Q: What does r2SCAN meta-GGA give for a free-standing 0.77 nm diameter [111] nanowire of ScAl in Pm-3m (14 atoms per repeat, as Al7Sc7, 300 K, current along the wire) (remark: not checked against measurements; partly reconstructed from the ideal cut; magnetic here, unlike the bulk, perhaps spuriously; very sensitive to the Fermi level)?
A: The ballistic conductance (Fermi level shifted by -0.2 eV) is 2.57 G₀, the ballistic conductance (Fermi level shifted by -0.1 eV) is 2.05 G₀, the ballistic conductance (Fermi level shifted by +0.1 eV) is 1.47 G₀ and the ballistic conductance (Fermi level shifted by +0.2 eV) is 1.53 G₀.

Task: estimate the r²SCAN on HSE06 geometries result for Al on Ga's site next to Ti on Ga's site in beta-Ga2O3 in C2/m (charge 0, spin 1/2, on the Ga site with 6 O at a mean 2.00 Å and the Ga site with 6 O at a mean 2.00 Å, about C1 symmetry, nucleus: Ga with 6 O at 1.93 to 2.08 Å, 3.08 Å from the atom with the most spin).
Answer: quadrupole coupling eQVzz/h of ⁶⁹Ga 7.27 MHz and net spin on the atom (in its Voronoi cell) 0.011 electrons

Q: What does harmonic transition-state theory on rev-vdW-DF2 give for the reaction Ru(acac)2(CO)2* + O* → Ru(acac)2(CO)* + CO2* on Ru(0001) precovered with 5.0 O per nm² (1.59 nm² cell, acac: acetylacetonate) (remark: this method missed its lab check on clean surfaces' barriers; the barrier may be too low, as DFT didn't follow the whole path; DFT didn't follow the whole path; may be too fast, as any rise to the separated fragments isn't counted)?
A: The log10 of the forward rate constant in s⁻¹ (200 °C, per site at unit coverages) is -3.6, the log10 of the forward rate constant in s⁻¹ (300 °C, per site at unit coverages) is -0.7 and the log10 of the forward rate constant in s⁻¹ (400 °C, per site at unit coverages) is 1.3.

Q: What does ωB97M-V//r²SCAN+rVV10 give for the reaction Hf(OH)4* → Hf vacancy + Hf(OH)4(g) at a top Hf atom (originally bonded to 4 O and 3 Cl) on chlorinated monoclinic HfO2(-111) surface at a Cl coverage of 9.2 nm⁻² (cell area 1.31 nm²) (remark: not checked against measurements; a state may be metastable; includes the strain of a crowded layer; may include a rearrangement of the surface)?
A: The desorption energy of the etch product is 4.49 eV.

Q: What does r2SCAN meta-GGA give for a magnesium atom occupying a boron lattice site in h-boron nitride (overall spin moment 2 μB when the defect charge is +1, 1 μB when it is 0) (remark: it has rearranged away from the named sites)?
A: The mass-weighted displacement ΔQ between the charge states (+1/0) is 2.00 amu^½ Å and the largest displacement of an atom between the charge states (+1/0) is 0.30 Å.

Q: What does r²SCAN molecular dynamics give for the recoil ejection of O from the surface of clean Al(111) + 14.5 O/nm² (primary knock-on atom O in the topmost position, 3 O–Al bonds to the slab, directed along the normal toward vacuum, 0.83 nm² cell, 0 K) (remark: this method missed its lab check on differences between elements' cohesive energies; from the kinematics of one elastic head-on hit from behind, so not a sputtering threshold)?
A: The minimum He ion energy to give the threshold recoil is 17.0 eV, the minimum Ne ion energy to give the threshold recoil is 11.0 eV, the minimum Ar ion energy to give the threshold recoil is 13.3 eV, the minimum Kr ion energy to give the threshold recoil is 20.2 eV, the minimum Xe ion energy to give the threshold recoil is 28.1 eV and the minimum electron energy to give the threshold recoil is 74.1 keV.

Task: estimate the r2SCAN meta-GGA result for a bcc W bicrystal with Si at its Σ3 (110) twist boundary (W-site substitution at the site of greatest compression, GB area per solute 0.85 nm²) (remark: this method missed its lab check).
Answer: segregation energy from a substitutional site in bulk W (negative if bound) -0.03 eV

Q: What does PBEsol on r²SCAN geometries give for a cadmium atom occupying a tantalum lattice site in tantalum carbide (TaC) in Fm-3m (remark: not checked against measurements)?
A: The solution energy (against bulk Cd and bulk Ta) is 5.46 eV.

Q: What does r²SCAN+rVV10 give for Co_2 on TiN(111):NH, with NH in all sites of the next N layer (best structure from the search, no reaction with the substrate) (remark: this method missed its lab check; the intact adatom is only metastable; rests on an intact structure that is metastable against reacting with the surface; an idealized termination)?
A: The binding energy per atom against isolated adatoms (positive if bound) is 0.07 eV and the energy to detach one atom as an isolated adatom is 0.14 eV.

Task: estimate the ωB97X-D3(BJ) result for gaseous LaH(NMe2)2⁻ (doublet, anion of: bis(dimethylamido)hydridolanthanum).
Answer: La-H distance (center to ligand) 2.240 Å, La-N distance (center to ligand) 2.323 Å, smallest H-La-N angle 110 degrees, largest H-La-N angle 111 degrees and N-La-N angle 109 degrees

Q: What does r2SCAN meta-GGA give for interstitial tin in zinc-blende gallium phosphide in F-43m (at the lowest point of the migration energy curve) (remark: a rival form or path lies close; not checked against measurements)?
A: The lowest principal value of the elastic dipole (positive if it expands the crystal) (charge +2, Fermi level at the valence band top) is 16.8 eV, the middle principal value of the elastic dipole (positive if it expands the crystal) (charge +2, Fermi level at the valence band top) is 16.9 eV and the highest principal value of the elastic dipole (positive if it expands the crystal) (charge +2, Fermi level at the valence band top) is 17.4 eV.

Task: estimate the r2SCAN meta-GGA result for arsenic substituting for a threefold-coordinated silicon atom bonded to three nitrogen atoms close to the interface of SiO2 on Si3N4 (depth in a-Si3N4 = 6.8 Å, relative to interface 1) (remark: one site in one model; one charge is only metastable; the glass itself may hold the carrier; the same calculation in HSE06 missed its lab check).
Answer: transition level above valence band of amorphous Si3N4 (+2/+1) -0.02 eV, transition level above valence band of amorphous Si3N4 (+2/0) -0.17 eV and transition level above valence band of amorphous Si3N4 (+1/0) -0.33 eV

Q: What does G0W0@ωB97X-D3(BJ)//ωB97X-D3(BJ) give for gaseous GaF2(OH) (name: difluoro(hydroxo)gallium) (remark: not checked against measurements)?
A: The binding energy of occupied level 8 (counted from the highest, with levels of like energy grouped) is 28.4 eV, the binding energy of occupied level 9 (counted from the highest, with levels of like energy grouped) is 28.7 eV, the binding energy of occupied level 10 (counted from the highest, with levels of like energy grouped) is 32.0 eV and the binding energy of occupied level 11 (counted from the highest, with levels of like energy grouped) is 36.3 eV.

Task: estimate the ωB97M-V//r²SCAN+rVV10 result for the reaction Hf(NMe2)3* + F* + Ga(NMe2)3(g) → Hf(NMe2)4* + GaF(NMe2)2(g) at a top Hf atom (originally bonded to 6 F) on HfF4 in amorphous form (cell area 1.39 nm²) (remark: not checked against measurements; a state may be metastable; one site of one small amorphous model).
Answer: reaction energy of the ligand's uptake 1.49 eV

Task: estimate the r²SCAN on HSE06 geometries result for a carbon atom occupying a nitrogen lattice site next to a zinc atom occupying an aluminum lattice site in w-aluminum nitride (charge -1, spin 1/2, about C3v symmetry, nucleus: N with 4 Al at 1.88 to 1.92 Å, 2.97 Å from the atom with the most spin, mean of 3 alike) (remark: in a test radical the isotropic part was over 25% off the all-electron value).
Answer: isotropic ¹⁴N hyperfine coupling a 6.81 MHz and axial ¹⁴N hyperfine coupling b (A∥ = a + 2b) 2.00 MHz

Task: estimate the r²SCAN molecular dynamics result for one impact of a neutral 25 eV Xe atom on Cl-covered GaN(0001), θ = 0.75 per top Ga atom (normally incident, aimed 1.42 Å from Cl at height 1.8 Å and 0.16 Å from Ga at depth 0.1 Å, substrate temperature 0 K, depths relative to the highest substrate atom, negative above it) (remark: one trajectory, not a mean).
Answer: kinetic energy of the slab (at 78.9 fs) 8.64 eV, kinetic energy of the slab (at 87.4 fs) 9.49 eV, kinetic energy of the slab (at 154.3 fs) 8.81 eV, kinetic energy of the slab (at 275 fs) 9.26 eV, kinetic energy of the slab (at 381.7 fs) 8.51 eV and kinetic energy of the slab (at 440.6 fs) 8.94 eV

Q: What does r2SCAN meta-GGA give for a near-interface V_Ga for SiO2 on polar-face Al0.25Ga0.75N (site 5.8 Å inside Al0.25Ga0.75N from interface 1, where the metal face (0001) of Al0.25Ga0.75N meets SiO2, with 4 N nearest neighbours) (remark: one site in one model; the defect moves or rebonds away from this site; not converged with the cell's size; an unsure charge correction; a broken-symmetry spin state; the same calculation in HSE06 missed its lab check)?
A: The effective correlation energy U (charge +2) is -0.10 eV.

Q: What does LC-ωPBE-D3(BJ)/SMD//B3LYP-D4 give for HF attack with Si–N bond breaking at the SiF2-NH site of a SiF2NH(SiH2NH) ring cluster representing silicon nitride in aqueous medium (with 3 extra explicit water molecules and 1 M etchant, via an associative route) (remark: this method missed its lab check; ωB97M-V's Si-N barriers are far below those from measured etch rates)?
A: The Gibbs energy barrier at 25 °C (largest rise from the reactants or any minimum reached first) is 34.6 kJ/mol and the log10 of the Eyring rate per bond in s⁻¹ (25 °C, 1 mol/L of etchant) is 6.7.

Q: What does PBEsol ΔSCF on r²SCAN geometries give for a Ta atom (bonded to 1 O at 2.15 Å and 5 N at 2.23 to 2.82 Å; in the electrode's outer plane) in a stack of TaN(001)/a-Al2O3/TaN(001) stack (remark: atoms' shifts narrowly missed their lab check; one small model of the interface; the stack has a lower, rebuilt form)?
A: The difference of the Ta 4f binding energy from that of gaseous TaF5 (the solid's counted from the Fermi level, and the gas's from the vacuum level) is -11.35 eV, the core-level Ta 4f binding-energy shift (relative to the mean line inside the electrode) is -0.01 eV, the initial-state part of the Ta 4f shift (relative to the mean line inside the electrode) is -0.05 eV and the final-state (screening) part of the Ta 4f shift (relative to the mean line inside the electrode) is 0.04 eV.

Task: estimate the ωB97X-D3(BJ) result for gaseous Zn(C2H5)(OH).
Answer: dipole moment 1.87 D

Q: What does TASK on r²SCAN geometries give for SnO2 (P42/mnm) with I on 1.04% of the O sites (5.7×10²⁰ cm⁻³) (periodic array of neutral dopants, at the undoped r2SCAN lattice, site symmetry m, no spin-orbit coupling) (remark: the same calculation in HSE06 missed its lab check; another form is close in energy, and other methods may prefer it)?
A: The Fermi level above the valence band edge is 3.517 eV, the rise of the absorption edge is 0.992 eV, the optical effective mass of the electrons is 0.365 m_e and the unscreened plasma energy is 1.47 eV.

Q: What does HSE06 hybrid DFT give for a nitrogen atom occupying an oxygen lattice site next to a nitrogen atom occupying an oxygen lattice site in theta-alumina (charge +1, spin 1/2, on the O site with 3 Al at a mean 1.79 Å and the O site with 3 Al at a mean 1.79 Å, about C2h symmetry, nucleus: Al with 4 O at 1.75 to 1.80 Å, 4.56 Å from the atom with the most spin, mean of 4 alike) (remark: this charge is never the stable one; the isotropic part lacks core polarization)?
A: The isotropic ²⁷Al hyperfine coupling a is 1.39 MHz and the axial ²⁷Al hyperfine coupling b (A∥ = a + 2b) is 0.34 MHz.

Task: estimate the rev-vdW-DF2 result for the reaction Hf(CH3NCH2)* → Hf* + CH3NCH2* on Si-terminated HfSi(210) (axes b < c < a) (remark: this method puts whole depositions too far uphill).
Answer: reaction energy (each species adsorbed separately) 1.04 eV

Q: What does LC-ωPBE-D3(BJ)/SMD//B3LYP-D4 with no outer waters give for the reaction [WO2(C2HO4)(C2O4)(OH)]²⁻ + C2H2O4 ⇌ [WO(C2O4)3]²⁻ + 2 H2O in aqueous solution (ligand, in any protonation state: oxalate) (remark: not checked against measurements, and ωB97M-V/SMD's mean absolute error on binding constants is 9.3 log units)?
A: The log10 of the equilibrium constant at 25 °C is 1.3.

Q: What does r²SCAN+rVV10 give for the band of the bend of OH bonded to three La (the 4th highest in wavenumber of 4 such; one mode per cell) at the reacting site before the step O-H* + HfCl4 → O-HfCl3* + HCl on hydroxylated hexagonal La2O3(0001), with 10.0 OH per nm² (1.2 nm² cell) (remark: not checked against measurements; one of several forms of this termination)?
A: The infrared intensity (per cell, field normal to the surface) is 2.4 km/mol.

Task: estimate the HSE06 hybrid DFT result for interstitial O near the interface of monoclinic HfO2(001) on amorphous SiO2 (2.1 Å into the monoclinic HfO2 from interface 1, bonded to 1 O at charge +2, bonded to 1 Hf + 2 Si at charge -2) (remark: one site in one model; a metastable level; includes a wider rearrangement of the stack; the defect moves or rebonds away from this site; not converged with the cell's size; this method missed its lab check; includes rebonding).
Answer: vertical level above valence band of monoclinic HfO2 (charge -1 to -2) 3.88 eV, relaxation energy after the vertical transition (charge -1 to -2) 1.92 eV, vertical level above valence band of monoclinic HfO2 (charge -2 to -1) 0.50 eV, relaxation energy after the vertical transition (charge -2 to -1) 1.46 eV and mass-weighted displacement ΔQ between the charge states (-1/-2) 13.8 amu^½ Å

Q: What does rev-vdW-DF2 give for CO2 adsorbed on the CO-precovered (6.6 nm⁻²), Al/Co-terminated CoAl(110) surface (A = 0.91 nm²) (remark: this method missed its lab check on clean surfaces; the layer rearranges into a higher form than its reference, and a lower one may exist)?
A: The adsorption energy (negative if bound) is -0.65 eV and the change in adsorption energy from the clean surface (positive if weaker) is 0.25 eV.

Task: estimate the ωB97X-D3(BJ) result for the pre-reaction complex of the gas-phase protolysis NbBr5 + (CH3)3CNH2 → Nb((CH3)3CNH)Br4 + HBr (spin multiplicity 1).
Answer: entropy at 298 K and 1 bar relative to the separated reactants -184.8 J/(mol K) and total Hirshfeld charge on the first reactant's atoms -0.17 e

Task: estimate the r2SCAN meta-GGA result for a Ga atom (with a share of the trapped electrons; neighbours O at 1.88, 1.97 and 2.03 Å; nearest metal Zn at 2.71 Å; 1.57 Å from the defect) at an O vacancy (charge 0; the missing O was bonded to 1 In, 1 Ga and 1 Zn; nearest metals Ga at 1.6 Å, Zn at 1.8 Å, In at 2.5 Å, Zn at 3.2 Å and Ga at 3.3 Å) in amorphous In-Ga-Zn oxide (In:Ga:Zn = 1:2:1) (remark: not checked against measurements; a learned potential made the glass; with the core hole its sign may differ).
Answer: initial-state Ga 1s binding-energy shift (relative to its element's mean in the defect-free film) 0.21 eV and initial-state Ga 1s binding-energy shift (relative to the same atom without the defect) 0.07 eV

Q: What does HSE06 hybrid DFT give for interstitial hydrogen close to the interface between HfO2 and GaN(0001) (depth 4.6 Å in amorphous HfO2 from interface 2 (N-polar (000-1) GaN/a-HfO2), q = +1: bonded to 1 O, q = -1: bonded to 3 Hf) (remark: one site in one model; one charge is only metastable; the H stays a proton, with its electrons on the stack's own atoms; not converged with the cell's size; this method missed its lab check; includes rebonding)?
A: The vertical level above valence band of GaN (charge 0 to +1) is 2.22 eV, the relaxation energy after the vertical transition (charge 0 to +1) is 1.52 eV and the mass-weighted displacement ΔQ between the charge states (+1/0) is 6.3 amu^½ Å.

Q: What does harmonic transition-state theory on r²SCAN+rVV10//rev-vdW-DF2 give for Al(CH3)3* → Al(CH3)2* + CH3* on Ta-precovered, Al-terminated Al3Ta(110) (17.9 Ta/nm²) (A = 1.4 nm²) (remark: the same calculation in rev-vdW-DF2 missed its lab check on clean surfaces' barriers; no saddle, as the path falls straight to the products)?
A: The log10 of the backward rate constant in s⁻¹ (300 °C, per site at unit coverages) is 1.6 and the log10 of the reaction probability per collision from the gas (300 °C) is 0.0.

Task: estimate the LAK on r²SCAN geometries result for an In atom (bonded to 5 O; 3.03 Å from the defect) at an O vacancy (charge +2; the missing O was bonded to 3 In; nearest metals In at 2.3 Å, In at 2.3 Å, In at 2.6 Å, In at 3.0 Å and In at 3.5 Å) in amorphous form of In2O3 (remark: such values missed their lab check, which had only other elements; a learned potential made the glass; includes a lasting rearrangement of the glass).
Answer: quadrupole coupling C_Q of ¹¹⁵In 198 MHz